Formula & Space group & System & Method & Remark & Result \\
\hline
Pd5Au & Cmmm & (010) surface, 11.7 Å film & r2SCAN & - & density of states within about 0.2 eV of the Fermi level 1.577 states/eV per atom \\
Fe$_{2}$Al & I4/mmm & - & r2SCAN & - & density of states within about 0.2 eV of the Fermi level 0.421 states/eV per atom; mean Fermi velocity 5.614 10⁵ m/s; spin polarisation near the Fermi level -23.27 %; largest spin moment on one atom 2.632 μB \\
Ba$_{5}$Ca(010) & Amm2 & film 4.3 angstroms in thickness & r²SCAN+SOC & doubtful: the cells may differ in a second way, such as a distortion that only some of them made, so their differences needn't come from the stated change & density of states within about 0.2 eV of the Fermi level 2.312 states/eV per atom \\
Sc$_{4}$Ru$_{3}$Si & - & (110)-oriented film, about 9 Å thick, orientation given in the ordered crystal's axes, with iridium in place of the outermost ruthenium & HSE06 & doubtful & density of states within about 0.2 eV of the Fermi level 0.471 states/eV per atom \\
ScFeSi & P4/nmm & - & HSE06 & - & density of states within about 0.2 eV of the Fermi level 0.537 states/eV per atom \\
BaSrMgIn(110) & F$\bar{4}$3m & film 11.7 angstroms in thickness & r2SCAN & - & density of states within about 0.2 eV of the Fermi level 0.617 states/eV per atom \\
Ba$_{3}$Zn$_{4}$Ge$_{2}$(010) & C2/m & film 6.6 angstroms in thickness & r2SCAN & - & density of states within about 0.2 eV of the Fermi level 0.581 states/eV per atom \\
MoPtPd & - & (110) film, about 11 Å thick (on the ordered crystal's own axes) & LDA & - & density of states within about 0.2 eV of the Fermi level 0.882 states/eV per atom \\
Nb$_{5}$Ru$_{3}$(110) & P4/mmm & film 11.2 angstroms in thickness & HSE06 & - & density of states within about 0.2 eV of the Fermi level 0.639 states/eV per atom \\
TaWN$_{2}$ & Cmc2$_{1}$ & - & HSE06 & - & density of states within about 0.2 eV of the Fermi level 0.377 states/eV per atom \\
TaMo$_{2}$N$_{3}$(10$\bar{1}$0) & P$\bar{3}$1m & film 12.9 angstroms in thickness & r2SCAN & - & density of states within about 0.2 eV of the Fermi level 0.429 states/eV per atom \\
Rh$_{5}$In$_{6}$(001) & Immm & film 20.3 angstroms in thickness & r²SCAN+SOC & - & density of states within about 0.2 eV of the Fermi level 0.425 states/eV per atom \\